Computed values

Si(100)-(2×1), with one H on each dimer atom versus amorphous SiO2 with 4.1 OH per nm², initial uptake of tetraisopropoxohafnium with no inhibitor, precursor at 10 Pa / transition-state theory on ωB97M-V//r²SCAN+rVV10 (no better than guessing on published processes) (remark: r2SCAN+rVV10 missed its lab check on sticking probabilities; first steps on ideal surfaces, not a film's selectivity; one patch of a glass that a learned potential made; the limits are for a further step that takes 1 s or no time; the slab has a lower form; this approach missed its lab check on selectivity) / lower limit on log10 of the uptake rate on H-terminated Si normalized to that on SiO$_{2}$ at 150 °C -12.4 / lower limit on log10 of the uptake rate on H-terminated Si normalized to that on SiO$_{2}$ at 250 °C -11.3 / lower limit on log10 of the uptake rate on H-terminated Si normalized to that on SiO$_{2}$ at 350 °C -10.5 / upper-bound log10 relative uptake rate on H-passivated Si with respect to SiO$_{2}$ at 150 °C -9.5 / upper-bound log10 relative uptake rate on H-passivated Si with respect to SiO$_{2}$ at 250 °C -9.1 / upper-bound log10 relative uptake rate on H-passivated Si with respect to SiO$_{2}$ at 350 °C -8.8